Calculated properties

1. Cu₂ZnSiSe₂S₂(101) slab (C2): r2SCAN+rVV10 surface energy per unit area 0.65 J m-2
2. SrNdAlO₄(001) slab (I4mm): r2SCAN+rVV10 (remark: may be polar) surface energy per unit area 1.37 J m-2
3. InSnBr₃(112̄3) slab (R3c): r2SCAN+rVV10 surface energy per unit area 0.17 J m-2
4. Rb₃TeSe₂(101̄0) slab (P6̄2m): r2SCAN+rVV10 surface energy per unit area 0.33 J m-2
5. RbMoSbO6 (Ima2), (112) surface: DFT-r2SCAN surface energy per unit area 0.85 J m-2
6. Hg2In5Te2 (Cmce), (010) surface: r2SCAN+rVV10 surface energy per unit area 0.46 J m-2
7. Th2Al2C3 (Pnnm), (031) surface: DFT-PBEsol surface energy per unit area 1.32 J m-2
8. Zn₂InSe₄(211) slab (I4̄): r2SCAN+rVV10 surface energy per unit area 0.24 J m-2
9. ZnSiAsP(011) slab (I2₁2₁2₁): DFT-r2SCAN surface energy per unit area 0.92 J m-2
10. As2S5 (P21/c), (102) surface: r2SCAN+rVV10 surface energy per unit area 0.15 J m-2
11. β-Gd₂B₄O₉(010) slab: DFT-r2SCAN surface energy per unit area 0.93 J m-2
12. KLaTiNbO₆(110) slab (F4̄3m): DFT-r2SCAN surface energy per unit area 1.25 J m-2
13. Ca₂Pd₃(101̄7) slab (R3̄m): r2SCAN+rVV10 surface energy per unit area 0.84 J m-2
14. Y₂SiS(100) slab (I4₁/amd): DFT-r2SCAN surface energy per unit area 0.80 J m-2
15. ScNiSn(210) slab (Pnma), no spin: DFT-r2SCAN surface energy per unit area 1.34 J m-2
16. LaPdCd₂(112) slab (Cmcm): r2SCAN+rVV10 surface energy per unit area 1.17 J m-2
17. Sr₂CaSi₂N₂(201̄) slab (P2₁/m): DFT-r2SCAN surface energy per unit area 0.84 J m-2
18. Fe10Al6B (P-31m), (2-1-11) surface: DFT-r2SCAN surface energy per unit area 2.04 J m-2
19. Ni₇PtSi₈(201̄) slab (P1̄), no spin: DFT-r2SCAN surface energy per unit area 1.86 J m-2
20. A15 V₃Ge(110) slab (Pm3̄n): DFT-r2SCAN surface energy per unit area 2.37 J m-2
21. infinite-layer NdNiO₂(101) slab: DFT-r2SCAN surface energy per unit area 1.17 J m-2
22. Ca₂PdGa₇(112) slab (P4̄m2): DFT-r2SCAN surface energy per unit area 0.81 J m-2
23. LiPF₆·3H₂O(101̄1) slab (P6₃mc): r2SCAN+rVV10 surface energy per unit area 0.23 J m-2
24. V₈N(210) slab (P4₂/mnm): DFT-r2SCAN surface energy per unit area 2.89 J m-2